Computed values

Within transition-state theory on HSE06-D3(BJ)//r2SCAN+rVV10, the reaction N-H* + Hf(MeCp)2Me(OMe) → N-Hf(MeCp)2(OMe)* + CH4 (Hf(MeCp)2Me(OMe) = methoxo(methyl)bis(methylcyclopentadienyl)hafnium) at a full inhibitor layer of butanal (bound by butanal → C4H8O*; 0.9 per nm²) on amorphous Si3N4 with surface densities of 4.3 NH2 and 4.3 NH per nm² (1.16 nm² cell, gas at 10 Pa) (remark: not checked against measurements; its edge-sharing tetrahedra may be unusually reactive; one patch of a glass that a learned potential made; the slab has a lower form; with estimated vibrations) is found to have an activation energy of the reaction from the adsorbed state, from the local Arrhenius slope at 250 °C of 0.99 eV, a log k (base 10, k in s⁻¹) for the surface reaction from the adsorbed state at 250 °C of 1.3, a log10 k_r (reverse reaction, k_r in s⁻¹) at 250 °C of -4.3 and a log10 of the reactive sticking coefficient at 250 °C of -6.9.
The reaction O-H* + Hf(NMe2)4 → O-Hf(NMe2)3* + HNMe2 (Hf(NMe2)4 = tetrakis(dimethylamido)hafnium) at a full inhibitor layer of trimethoxy(propyl)silane (bound by Si(nPr)(OMe)3 + H* → SiC5H13O2* + CH4O; 2.8 per nm²), less one molecule per cell, on amorphous SiO2 with 4.1 OH per nm² (1.45 nm² cell, gas at 10 Pa) was studied in transition-state theory on rev-vdW-DF2//r2SCAN+rVV10 (remark: not checked against measurements; one patch of a glass that a learned potential made; the slab has a lower form; with estimated vibrations), where its activation energy of the reaction from the adsorbed state, from the local Arrhenius slope at 250 °C equals 0.02 eV, its log k (base 10, k in s⁻¹) for the surface reaction from the adsorbed state at 250 °C equals 10.7, its log10 k_r (reverse reaction, k_r in s⁻¹) at 250 °C equals 5.4, its Arrhenius desorption energy E_des of the gaseous product, T = 250 °C equals 0.51 eV, its log10 k in s⁻¹ for the product desorption step at 250 °C equals 10.9 and its log10 of the reactive sticking coefficient at 250 °C equals -2.2.
The reaction C4H12NSi* + H2O → C4H13NOSi + H* at a full inhibitor layer of bis(dimethylamino)dimethylsilane (bound by SiMe2(NMe2)2 → SiC4H12N* + C2H6N*; 1.3 per nm²) on bare W(110) (1.48 nm² cell, gas at 10 Pa) was studied in transition-state theory on r2SCAN+rVV10 (remark: this method missed its lab check on layers' densities and losses), where its activation energy of the reaction from the adsorbed state, from the local Arrhenius slope at 250 °C equals 0.12 eV, its base-10 logarithm of the Arrhenius A factor for reaction from the adsorbed precursor state in s⁻¹ at 250 °C equals 12.6, its log k (base 10, k in s⁻¹) for the surface reaction from the adsorbed state at 250 °C equals 11.4, its log10 k_r (reverse reaction, k_r in s⁻¹) at 250 °C equals 4.2, its Arrhenius desorption energy E_des of the gaseous product, T = 250 °C equals 1.44 eV and its log10 of the prefactor of desorption of the gaseous product in s⁻¹ at 250 °C equals 19.9.
Within transition-state theory on ωB97M-V//r2SCAN+rVV10, the reaction F* + aniline → NHPh* + HF on a-Al2O3 surface covered with fluorine at 7.2 atoms/nm² (1.11 nm² cell, gas at 10 Pa) (remark: r2SCAN+rVV10 missed its lab check on sticking probabilities; includes a rearrangement of the surface; one patch of a glass that a learned potential made; the slab has a lower form) is found to have an activation energy of the reaction from the adsorbed state, from the local Arrhenius slope at 250 °C of 2.24 eV and a log k (base 10, k in s⁻¹) for the surface reaction from the adsorbed state at 250 °C of -8.6.